Task: estimate the DFT (r2SCAN) result for an O atom (bonded to 2 In and 2 Zn; 3.02 Å from the defect) at an O vacancy (charge +2; the missing O was bonded to 1 Ga and 2 Zn; nearest metals Zn at 2.1 Å, Zn at 3.1 Å, Zn at 3.3 Å, Zn at 3.4 Å and In at 3.4 Å) in amorphous InGaZnO4 of low density (5.24 g/cm³) (remark: not checked against measurements; a learned potential made the glass; includes a lasting rearrangement of the glass; without the cell's charged background, about 0.2 eV higher per unit of positive charge; with the core hole its sign may differ).
Answer: initial-state O 1s core-level shift (CLS) from the mean O binding energy in the defect-free film 0.69 eV and ΔE_B(O 1s, initial state) with respect to the same site in the defect-free cell 0.81 eV